amorphous SiO2 with 4.1 Si-CH3 groups/nm², reaction HfCl4 → HfCl3* + Cl* (opening one of the surface's Si-O bonds), A = 1.45 nm², P = 10 Pa by transition-state theory on optB88-vdW//r²SCAN+rVV10 (remark: r2SCAN+rVV10 missed its lab check on sticking probabilities; an unconfirmed saddle; may include the release of crowding strain; one patch of a glass that a learned potential made; the slab may have a lower form; with estimated vibrations) → Arrhenius activation energy of the reaction from the adsorbed state (250 °C) 1.89 eV, log10 of the rate constant of the reaction from the adsorbed state in s⁻¹ (250 °C) -5.0, log10 of the reverse rate constant in s⁻¹ (250 °C) -10.4, log10 of the reaction probability per collision (250 °C) -13.3